Computed values

- amorphous InGaZnO4 of low density (5.24 g/cm³), H atom (neighbours Zn at 1.64 Å (which has 3 O); nearest O at 2.53 and 2.71 Å) with the most spin in its sphere at an O vacancy holding two H (charge +1; as two H on metals; the missing O was bonded to 2 Ga and 2 Zn; nearest metals Ga at 1.8 Å, Zn at 2.1 Å, Ga at 2.7 Å, Zn at 3.0 Å and Zn at 3.6 Å): HSE06 on r2SCAN geometries (remark: a learned potential made the glass; the structure isn't a minimum in HSE06; this form is never the stable one in HSE06) site-projected s spin magnetisation (PAW sphere) 0.249 electrons
- amorphous form of Ga2O3, Ga atom (neighbours O at 1.90, 1.93, 1.94, 1.94, 2.05 and 2.16 Å; nearest metal Ga at 2.99 Å; 4.32 Å from the defect) at an O vacancy (charge +1; the missing O was bonded to 3 Ga; nearest metals Ga at 1.9 Å, Ga at 2.3 Å, Ga at 2.9 Å, Ga at 3.2 Å and Ga at 3.5 Å): r²SCAN (remark: a learned potential made the glass; this form is never the stable one in HSE06) site-projected s spin magnetisation (PAW sphere) 0.001 electrons, p component of the local spin magnetization in the PAW sphere 0.000 electrons, d-projected spin population within the atomic PAW sphere 0.001 electrons
- amorphous ternary oxide containing indium and zinc in a mole ratio of 1 to 5, Zn atom (neighbours O at 1.93, 1.96, 1.97 and 2.02 Å; nearest metal Zn at 2.97 Å; 2.41 Å from the defect) at interstitial H (charge 0; as H on metal; nearest metals Zn at 1.7 Å, Zn at 1.7 Å, Zn at 2.4 Å, Zn at 2.5 Å and Zn at 2.9 Å): LAK on r2SCAN geometries (remark: a learned potential made the glass; the structure isn't a minimum in HSE06; this form is never the stable one in HSE06) site-projected s spin magnetisation (PAW sphere) -0.002 electrons, p component of the local spin magnetization in the PAW sphere -0.002 electrons, d-projected spin population within the atomic PAW sphere 0.007 electrons
- amorphous mixed oxide of indium, gallium and zinc in the atomic proportions 1:3:6, Zn atom (neighbours O at 1.88, 1.91, 2.04 and 2.12 Å; nearest metal Zn at 2.80 Å; 2.62 Å from the defect) at an O vacancy (charge +1; the missing O was bonded to 1 Ga and 2 Zn; nearest metals Ga at 1.6 Å, Zn at 1.7 Å, Zn at 2.6 Å, Ga at 3.0 Å and Zn at 3.7 Å): LAK on r2SCAN geometries (remark: a learned potential made the glass; this form is never the stable one in HSE06) site-projected s spin magnetisation (PAW sphere) -0.002 electrons, p component of the local spin magnetization in the PAW sphere -0.002 electrons, d-projected spin population within the atomic PAW sphere 0.001 electrons
- amorphous ternary oxide containing gallium and zinc in a mole ratio of 1 to 1, O atom (neighbours Ga at 1.83 Å (which has 3 O), Ga at 1.84 Å (4 O), Zn at 2.00 Å (4 O); 3.09 Å from the defect) at an O vacancy (charge +1; the missing O was bonded to 2 Ga and 1 Zn; nearest metals Ga at 1.8 Å, Ga at 1.9 Å, Zn at 2.6 Å, Ga at 3.5 Å and Ga at 3.8 Å): HSE06 on r2SCAN geometries (remark: a learned potential made the glass; this form is never the stable one in HSE06) site-projected s spin magnetisation (PAW sphere) 0.003 electrons, p component of the local spin magnetization in the PAW sphere 0.039 electrons
- amorphous mixed oxide of indium, gallium and zinc in the atomic proportions 1:3:2, Ga atom (neighbours O at 1.82, 1.85 and 1.86 Å; nearest metal Ga at 3.04 Å; 1.83 Å from the defect) with the most spin in its sphere at an O vacancy holding one H (charge 0; as H on metal; the missing O was bonded to 1 Ga and 3 Zn; nearest metals Zn at 1.4 Å, Ga at 1.8 Å, Ga at 3.2 Å, Zn at 3.4 Å and Ga at 3.6 Å): LAK on r2SCAN geometries (remark: a learned potential made the glass; this form is never the stable one in HSE06) site-projected s spin magnetisation (PAW sphere) 0.082 electrons, p component of the local spin magnetization in the PAW sphere 0.097 electrons, d-projected spin population within the atomic PAW sphere 0.006 electrons
- amorphous In-Ga-Zn oxide (In:Ga:Zn = 1:1:4), O atom (neighbours Zn at 1.93 Å (which has 3 O), Zn at 1.94 Å (4 O), Zn at 1.98 Å (4 O), Zn at 2.00 Å (5 O); H at 2.22 Å; 2.22 Å from the defect) at an O vacancy holding two H (charge +1; as two H on metals; the missing O was bonded to 1 In and 3 Zn; nearest metals Zn at 1.8 Å, Zn at 1.9 Å, Zn at 2.1 Å, In at 2.6 Å and Ga at 3.2 Å): r²SCAN (remark: a learned potential made the glass; this form is never the stable one in HSE06) site-projected s spin magnetisation (PAW sphere) 0.005 electrons, p component of the local spin magnetization in the PAW sphere 0.144 electrons
- amorphous ternary oxide containing indium and zinc in a mole ratio of 1 to 3, Zn atom (neighbours O at 2.00, 2.01, 2.05 and 2.08 Å; H at 1.68 Å; nearest metal Zn at 2.80 Å; 1.68 Å from the defect) at interstitial H (charge 0; as H on metal; nearest metals Zn at 1.7 Å, Zn at 2.0 Å, Zn at 2.2 Å, Zn at 2.7 Å and Zn at 2.8 Å): HSE06 on r2SCAN geometries (remark: a learned potential made the glass; the structure isn't a minimum in HSE06; this form is never the stable one in HSE06) site-projected s spin magnetisation (PAW sphere) 0.001 electrons, p component of the local spin magnetization in the PAW sphere 0.018 electrons, d-projected spin population within the atomic PAW sphere 0.056 electrons
- amorphous mixed oxide of indium, gallium and zinc in the atomic proportions 4:1:1, Ga atom (neighbours O at 1.83, 1.84, 1.84 and 1.89 Å; nearest metal Zn at 2.98 Å; 2.34 Å from the defect) at interstitial H (charge 0; as H on metal; nearest metals Zn at 1.8 Å, Zn at 2.3 Å, Zn at 2.3 Å, Ga at 2.3 Å and Ga at 2.5 Å): LAK on r2SCAN geometries (remark: a learned potential made the glass; the structure isn't a minimum in HSE06; this form is never the stable one in HSE06) site-projected s spin magnetisation (PAW sphere) -0.003 electrons, p component of the local spin magnetization in the PAW sphere -0.005 electrons, d-projected spin population within the atomic PAW sphere 0.002 electrons